{"formula": "rhombohedral TiCrC₂", "sg": "R3̄m", "xc": "PBEsol", "net magnetization [μB/atom]": 0.00}
{"formula": "Tc3P", "sg": "I-42m", "xc": "r2SCAN", "net magnetization [μB/atom]": 0.00}
{"formula": "monoclinic Ag₂CuAsS₄", "sg": "Pc", "xc": "r2SCAN+rVV10", "net magnetization [μB/atom]": 0.00}
{"formula": "tetragonal LaCuOTe", "sg": "P4/nmm", "xc": "r2SCAN+rVV10", "net magnetization [μB/atom]": 0.00}
{"formula": "Lu2Ir3Si5", "sg": "Ibam", "xc": "r2SCAN", "net magnetization [μB/atom]": 0.00}
{"formula": "Mn12Fe17", "sg": "I-43m", "xc": "r2SCAN", "net magnetization [μB/atom]": 1.58}
{"formula": "Sr2Fe3O8", "sg": "P-1", "xc": "r2SCAN", "net magnetization [μB/atom]": 0.00}
{"formula": "Heusler Ni₂HfAl", "sg": "Fm3̄m", "xc": "r2SCAN", "net magnetization [μB/atom]": 0.00}
{"formula": "monoclinic Li₂ThTe₃", "sg": "C2/m", "xc": "HSEsol", "net magnetization [μB/atom]": 0.00}
{"formula": "monoclinic AgIn₂AsS₂", "sg": "Cm", "xc": "r2SCAN+rVV10", "net magnetization [μB/atom]": 0.00}
{"formula": "monoclinic Li₂Mg₃Ti₆O₁₆", "sg": "P2₁", "xc": "r2SCAN", "net magnetization [μB/atom]": 0.00}
{"formula": "hexagonal Hf₂Sn", "sg": "P6₃/mmc", "xc": "r2SCAN+rVV10", "net magnetization [μB/atom]": 0.00}
{"formula": "KBaGa", "sg": "P-3m1", "xc": "PBEsol", "net magnetization [μB/atom]": 0.00}
{"formula": "ZrNb2C2", "sg": "R3m", "xc": "r2SCAN", "net magnetization [μB/atom]": 0.00}
{"formula": "hexagonal Cu₃In", "sg": "P6₃/mmc", "xc": "r2SCAN", "net magnetization [μB/atom]": 0.00}
{"formula": "CuIn3P2Te2", "sg": "P-4m2", "xc": "HSE06", "net magnetization [μB/atom]": 0.00}